First-principles data

## Bi₂NiTiO₆ (space group Pc)
r²SCAN results
max. atomic moment: 1.59 μB
saturation magnetization: 0.00 T
energetic preference for ferromagnetism over the lowest-lying alternative ordering: -64 meV per magnetic atom

## Sc3CNF2 (space group R3m)
r2SCAN+rVV10 results
G-modulus: 76 GPa
modulus of elasticity: 182 GPa

## CsCrF3 (space group P3121)
r²SCAN results
average volume per atom: 16.5 Å³/atom

## ScHBr₂ (space group P6₃/mmc)
G0W0 with the Bethe-Salpeter equation (from r2SCAN) results
remark: estimated for the indirect exciton, with the direct one at 4.04 eV
calculated optical gap E_opt from G_0W_0 plus the Bethe-Salpeter equation: 3.86 eV